Computed values

Calculations on S substituting for Si at the coherent interface of C54 TiSi2(001) with O-terminated α-quartz SiO2(0001) (one solute atom per 0.59 nm², matched at 1:1 surface cells, rotated by 0.1°, SiO2 strained by -2.9% and -3.4%, with a the shortest axis and c the longest) with r²SCAN (remark: not checked against measurements; an idealized interface, with no sites tried inside the SiO2) yield an energy change on moving the solute from a substitutional site in bulk TiSi2 to the most stable segregation site of -0.85 eV.
Calculations on Cl replacing Si at the (011) twin boundary in C54-phase TiSi2 (1 solute atom per 1.13 nm², axes chosen with a < b < c) with r²SCAN (remark: not checked against measurements) yield an energy change on moving the solute from a substitutional site in bulk TiSi2 to the most stable segregation site of -0.11 eV.
With rev-vdW-DF2, we obtain for Al substituting for Ti at the coincidence interface of C54 TiSi2(001) with two sheets of graphene (one solute atom per 0.59 nm², matched at 1:4 surface cells, rotated by 0.1°, graphene strained by -2.8% and -3.4%, with a the shortest axis and c the longest) (remark: not checked against measurements; an idealized interface, with no sites tried inside the graphene; the solute relaxes over 1 Å off that site) an energy change on moving the solute from a substitutional site in bulk TiSi2 to the most stable segregation site of -1.68 eV.
Calculations on Cl substituting for Si at the coincidence interface of C54 TiSi2(001) with Ru(0001) (1 solute atom per 0.79 nm², 1:3 surface cell match, 29.9° rotation, Ru strained by 2% and 1.4%, a < b < c setting) with r²SCAN (remark: not checked against measurements; an idealized interface, with no sites tried inside the Ru) yield an energy change on moving the solute from a substitutional site in bulk TiSi2 to the most stable segregation site of -0.29 eV.
Calculations on Ti substituting for Si at the coincidence interface of C54 TiSi2(001) with Si-terminated 3C-SiC(111) (substituting for Si 3.3 Å from the interface plane, one antisite atom per 0.59 nm², matched at 3:7 surface cells, rotated by 10.7°, SiC strained by 1.6% and 1%, with a the shortest axis and c the longest) with r²SCAN (remark: not checked against measurements; an idealized interface, with no sites tried inside the SiC) yield a solute segregation energy, referenced to a substitutional site in bulk TiSi2 (negative values favour segregation) of -1.14 eV.